Calculated properties

1. monoclinic zirconium(IV) oxide, W-on-Zr substitution (W_Zr), charge +1, spin 1/2, about C1 symmetry, nucleus: W with 7 O at 1.91 to 2.24 Å, part of the defect and with the most spin: DD-PBE0 on HSE06 geometries site spin magnetisation (Voronoi-cell integration) 0.750 electrons
2. Ge (germanium), vacancy-N pair (V_Ge–N_Ge), at the measured lattice, charge 0, spin 1/2, about Cs symmetry, nucleus: Ge with 4 Ge at 2.44 to 2.48 Å, 5.86 Å from the atom with the most spin, mean of 2 alike: DD-PBE0 on HSE06 geometries (remark: probably depends on the cell's size; sensitive to the k-mesh) site spin magnetisation (Voronoi-cell integration) 0.036 electrons
3. β-Ga2O3 in C2/m, Be on Ga's site next to Si on Ga's site, charge +1, spin 1/2, on the Ga site with 4 O at a mean 1.84 Å and the Ga site with 4 O at a mean 1.84 Å, about Cs symmetry, nucleus: Si with 4 O at 1.64 to 1.65 Å, part of the defect, 3.22 Å from the atom with the most spin: HSE site spin magnetisation (Voronoi-cell integration) -0.001 electrons
4. 4H-SiC in P63mc, Sc on Si's site, 4H polytype, charge 0, spin 1/2, on the quasi-cubic site of Si, about Cs symmetry, nucleus: Si with 4 C at 1.87 to 1.88 Å, 1.87 Å from the atom with the most spin, mean of 3 alike: PBEsol on HSE06 geometries site spin magnetisation (Voronoi-cell integration) 0.006 electrons
5. GaP (gallium monophosphide), As-on-Ga substitution (As_Ga), charge -1, spin 1/2, about C3v symmetry, nucleus: Ga with 4 P at 2.35 to 2.36 Å, 6.97 Å from the atom with the most spin, mean of 3 alike: r2SCAN on HSE06 geometries site spin magnetisation (Voronoi-cell integration) 0.005 electrons
6. GaAs (gallium monoarsenide), Hf-on-Ga substitution (Hf_Ga), charge 0, spin 1/2, about D2 symmetry, nucleus: Hf with 4 As at 2.58 to 2.59 Å, part of the defect and with the most spin: DD-PBE0 on HSE06 geometries site spin magnetisation (Voronoi-cell integration) 0.576 electrons
7. o-hafnium(IV) oxide in Pca2_1, H-Ti pair (H_i–Ti_Hf), charge -3, spin 1, about C1 symmetry, nucleus: Hf with 7 O at 2.04 to 2.28 Å, 3.51 Å from the atom with the most spin: r2SCAN on HSE06 geometries (remark: the electron may be partly the host's own) site spin magnetisation (Voronoi-cell integration) 0.003 electrons
8. hexagonal lanthanum sesquioxide in P-3m1, vacancy-Hf pair (V_La–Hf_La), charge -1, spin 1/2, about C1 symmetry, nucleus: La with 7 O at 2.38 to 2.79 Å, 2.57 Å from the atom with the most spin: HSE (remark: this charge is never the stable one; not fully relaxed) site spin magnetisation (Voronoi-cell integration) -0.003 electrons, d-orbital spin population in the atom's PAW sphere -0.002 electrons, f-orbital spin population in the atom's PAW sphere -0.001 electrons
9. α-Al2O3 in R-3c, Cl on O's site next to Ga on Al's site, charge +2, spin 1/2, about C1 symmetry, nucleus: Al with 6 O at 1.81 to 2.02 Å, 1.86 Å from the atom with the most spin: HSE site spin magnetisation (Voronoi-cell integration) -0.009 electrons, site-projected net spin of s character (PAW sphere) -0.003 electrons, N_p↑ − N_p↓ in the atom's PAW sphere -0.005 electrons, d-orbital spin population in the atom's PAW sphere -0.002 electrons
10. Si (elemental silicon), F-Se pair (F_i–Se_Si), charge 0, spin 1/2, about Cs symmetry, nucleus: Si with 1 F at 1.62 Å and 3 Si at 2.32 to 2.33 Å, 4.44 Å from the atom with the most spin: DD-PBE0 on HSE06 geometries (remark: probably depends on the cell's size; sensitive to the k-mesh) site spin magnetisation (Voronoi-cell integration) 0.019 electrons
11. Si2N2O in Cmc21, Al on Si's site next to P on Si's site, charge +1, spin 1/2, about C1 symmetry, nucleus: Si with 1 O at 1.62 Å and 3 N at 1.70 to 1.76 Å, 1.76 Å from the atom with the most spin: PBEsol on HSE06 geometries site spin magnetisation (Voronoi-cell integration) 0.001 electrons
12. zircon-type ZrSiO4, vacancy-P pair (V_Zr–P_Si), charge 0, spin 1/2, about C1 symmetry, nucleus: Si with 4 O at 1.60 to 1.70 Å, 1.7 Å from the atom with the most spin: HSE (remark: this charge is never the stable one) site spin magnetisation (Voronoi-cell integration) -0.004 electrons, site-projected net spin of s character (PAW sphere) -0.004 electrons, N_p↑ − N_p↓ in the atom's PAW sphere -0.009 electrons, d-orbital spin population in the atom's PAW sphere 0.003 electrons
13. GaN (gallium mononitride), Ca-Al pair (Ca_Ga–Al_Ga), charge +1, spin 1, about C1 symmetry, nucleus: Ca with 4 N at 2.19 to 2.27 Å, part of the defect, 2.27 Å from the atom with the most spin: HSE site spin magnetisation (Voronoi-cell integration) 0.086 electrons, site-projected net spin of s character (PAW sphere) 0.012 electrons, N_p↑ − N_p↓ in the atom's PAW sphere 0.020 electrons, d-orbital spin population in the atom's PAW sphere 0.058 electrons
14. α-quartz SiO2 in P3221, Mg on Si's site next to S on O's site, charge +1, spin 1/2, about C1 symmetry, nucleus: Si with 3 O at 1.59 to 1.61 Å and 1 S at 2.32 Å, 2.32 Å from the atom with the most spin: DD-PBE0 on HSE06 geometries (remark: this charge is never the stable one) site spin magnetisation (Voronoi-cell integration) 0.004 electrons
15. HfZrO4 (hafnium zirconate) in Pc, La-La pair (La_Zr–La_Zr), polar orthorhombic phase, Hf and Zr in alternate (001) planes, charge -1, spin 1/2, about C1 symmetry, nucleus: La with 8 O at 2.30 to 2.85 Å, part of the defect, 2.3 Å from the atom with the most spin: DD-PBE0 on HSE06 geometries (remark: this charge is never the stable one) site spin magnetisation (Voronoi-cell integration) 0.033 electrons
16. hafnon (hafnium(IV) silicate), Si-F pair (Si_Hf–F_O), charge 0, spin 1/2, about C1 symmetry, nucleus: Si with 3 O at 1.70 to 1.75 Å, part of the defect and with the most spin: HSE site spin magnetisation (Voronoi-cell integration) 0.624 electrons, site-projected net spin of s character (PAW sphere) 0.248 electrons, N_p↑ − N_p↓ in the atom's PAW sphere 0.159 electrons, d-orbital spin population in the atom's PAW sphere 0.005 electrons
17. rutile TiO2 in P42/mnm, Hg on Ti's site, charge -1, spin 1/2, about Ci symmetry, nucleus: Hg with 6 O at 2.11 to 2.31 Å, part of the defect and with the most spin: r2SCAN on HSE06 geometries (remark: this charge is never the stable one) site spin magnetisation (Voronoi-cell integration) 0.234 electrons
18. wurtzite AlN in P63mc, C on N's site next to Sc on Al's site, charge 0, spin 1/2, about C3v symmetry, nucleus: Sc with 3 N at 2.04 to 2.05 Å and 1 C at 2.12 Å, part of the defect, 2.12 Å from the atom with the most spin: HSE site spin magnetisation (Voronoi-cell integration) 0.137 electrons, site-projected net spin of s character (PAW sphere) 0.025 electrons, N_p↑ − N_p↓ in the atom's PAW sphere 0.033 electrons, d-orbital spin population in the atom's PAW sphere 0.121 electrons
19. MgO in Fm-3m, Zn on Mg's site, charge +1, spin 1/2, about D2h symmetry, nucleus: Mg with 6 O at 2.07 to 2.13 Å, 2.13 Å from the atom with the most spin, mean of 4 alike: DD-PBE0 on HSE06 geometries site spin magnetisation (Voronoi-cell integration) -0.004 electrons
20. β-trisilicon tetranitride in P6_3/m, Tc-on-Si substitution (Tc_Si), charge +1, spin 1, about Cs symmetry, nucleus: Si with 4 N at 1.72 to 1.73 Å, 3.0 Å from the atom with the most spin, mean of 2 alike: r2SCAN on HSE06 geometries site spin magnetisation (Voronoi-cell integration) 0.012 electrons
21. rutile tin(IV) oxide in P4_2/mnm, Ru-on-Sn substitution (Ru_Sn), charge 0, spin 1, about D2h symmetry, nucleus: Sn with 6 O at 2.06 to 2.07 Å, 3.19 Å from the atom with the most spin, mean of 2 alike: r2SCAN on HSE06 geometries site spin magnetisation (Voronoi-cell integration) -0.003 electrons